At the HISS level, CoNiCu5 (No. 15) (remark: doubtful: it includes the strain energy of another functional's geometry) shows a formation energy referenced to the Immm phases of Co2Cu5 and Ni2Cu5 of -74.84 meV per atom.